Calculated properties

Within DD-r2SCAN, Y on Hf's site next to interstitial Cu in monoclinic HfO2 (P21/c) (in its lowest form at each charge) (remark: not checked against measurements) is found to have a lowest principal elastic dipole moment at charge 0 (positive sign: defect expands the lattice) of 9.1 eV, an intermediate eigenvalue of the elastic dipole tensor in charge state 0 (positive for lattice expansion) of 13.4 eV and a largest principal value of the elastic dipole tensor in charge state 0 (positive for lattice expansion) of 23.6 eV.